Computed values

ordered Ta0.5Nb0.5Au4Ag (P4/mmm), +1.5% uniaxial strain parallel to [001] by rMS-RPBEl -> near-Fermi-level density of states (DOS, window half-width ≈ 0.4 eV) 0.454 states/eV per atom
AsMgP (C222) by hybrid DFT (HSE06) -> unit-cell edge length a 11.02 angstrom, lattice constant b 11.02 angstrom, cell parameter along the c axis 4.484 angstrom, density ρ 3.175 g cm⁻³, mean distance to the closest neighbouring atom 2.381 angstrom, shortest center-to-vertex distance in the P coordination polyhedron 2.203 angstrom
GePdTe3 (C2/m) by ωB97X (remark: doubtful) -> optical absorption threshold at 10 per micron 5.963 eV, reflectivity at 589 nm 18.95 %, n(589 nm) 2.542, optical extinction coefficient at a wavelength of 589 nm 0.000, n(193 nm) 4.071, optical extinction coefficient at a wavelength of 193 nm 0.682
AgCdPS4 (I-4) by WC -> electron band mass 0.27 mₑ